Formula, Symmetry, Functional, Remark, ΔEf [eV/atom]
Zr4AuCu, Cmmm, r2SCAN, -, -0.29
bismuth selenide bromide, P21/m, vdW-DF3-opt2, -, -0.68
ordered AlTe0.5Se0.5, C2, r2SCAN+rVV10, doubtful: it includes the strain energy of another functional's geometry, -0.32
NaTaSe2, P-6m2, RPA@r2SCAN, -, -1.08
Zr4Ru, I4/m, LDA, doubtful: it includes the strain energy of another functional's geometry, -0.24
Ta2Al3Co3, C222, r2SCAN, doubtful, -0.10
RbKF2, R-3m, r2SCAN, -, -2.91
LaInS2, R3m, r2SCAN, -, -1.62
MgCoMn3O8, P63mc, LDA, not the ground state; doubtful: it includes the strain energy of another functional's geometry, -1.95
TiCrC2, R3m, RPA@r2SCAN, -, -0.41
Ga6NP2As3, P3m1, rev-vdW-DF2, doubtful: it includes the strain energy of another functional's geometry, -0.23
Pb3MgSe2Te2, R3m, LDA, doubtful: it includes the strain energy of another functional's geometry, -0.57
AgCuNi2O4, P-6m2, r2SCAN, -, -0.87
Ti2SO2, C2, r2SCAN, -, -2.44
Rb2NbSeBr3F2, Fmm2, r2SCAN+D3(BJ)-ATM, doubtful: it includes the strain energy of another functional's geometry, -2.13
ReRh2, Cmcm, PBEsol, -, -0.20
Sc2Te, P63/mmc, r2SCAN+rVV10, -, -0.73
Cd5STe4, I-4m2, r2SCAN, -, -0.59
Sr2AuSi, Amm2, vdW-DF3-opt1, doubtful: it includes the strain energy of another functional's geometry, -0.59
BaSb, P-6m2, PET-OMAD-S (machine-learned potential), -, -0.96
Fr2Ga2As2O, C2/m, r2SCAN+D3(BJ), -, -0.95
Ca2Pd3In, R-3m, r2SCAN, -, -0.76
Co3Al2Si, P4/mmm, BEEF-vdW, -, -0.57
TiPd3Si8, Pm-3m, HSE06, -, -0.14